DFT results

r²SCAN+SOC run on Ga2Al3N3P2 (No. 160), at 5 gigapascals finished: DOS near EF (about ±0.2 eV) = 0.063 states/eV per atom